Calculated properties

When the (011) surface of ThNbGe2 (Pnma) is calculated with r2SCAN+rVV10, the electron work function is 3.23 eV.